Simulation summary

| Formula | System | Theory | Remark | ⁷¹Ga NMR quadrupolar coupling parameter C_Q [MHz] | Electric field gradient asymmetry parameter |
|---|---|---|---|---|---|
| amorphous InGaZnO4 (cooled at 270 K/ps) | Ga atom (neighbours O at 1.80, 1.82 and 1.91 Å; H at 1.63 Å; nearest metal Zn at 3.13 Å; 1.63 Å from the defect) at an O vacancy holding two H (charge 0; as two H on metals; the missing O was bonded to 2 Ga and 1 Zn; nearest metals Zn at 1.8 Å, Ga at 2.0 Å, Ga at 2.2 Å, In at 3.6 Å and Zn at 3.7 Å) | r2SCAN | such values missed their lab check; a learned potential made the glass; includes a lasting rearrangement of the glass | -14.3 | 0.89 |